DFT results

Formula	Symmetry	Case	Method	Result
Ru3Ta	P63/mmc	(0001) facet, t_film = 4.3 Å	DFT (PBEsol)	surface energy 2.58 J/m²
YGaO3	C2/c	-	hybrid DFT (HSE06)	lattice constant a 10.11 Å; lattice constant b 9.534 Å; lattice constant c 5.649 Å
MoCo5	P-62m	-	DFT (PBEsol)	energy of formation 0.00 eV per atom
Ag2Al7Y3	C2/m	nickel substituting for aluminum (6-fold site), 1-in-21 replacement	DFT (r2SCAN)	lattice constant a 9.571 Å; lattice constant b 5.526 Å; lattice constant c 9.259 Å; mean distance from the doped site to its 6 nearest neighbours 2.580 Å; change in volume per atom -0.998 %
InTaO4	C2/m	(001) surface, 13.2 Å film	r²SCAN+D3(BJ)	surface energy 1.30 J/m²
K2AuAgO4	Pm	-	PBE0	theoretical widest gap near the Fermi level 3.137 eV; theoretical gap between filled and empty levels 3.137 eV
Sr2TcO4	I4/mmm	(001) surface, 19.2 Å film	DFT (r2SCAN)	density of states within about 0.2 eV of the Fermi level 0.315 states/eV per atom
PPd6Sn2	P31m	neutral palladium vacancy (10-fold site), simulation box of 27 atoms	r²SCAN+D3(BJ)-ATM+SOC	density of states within about 0.4 eV of the Fermi level 0.281 states/eV per atom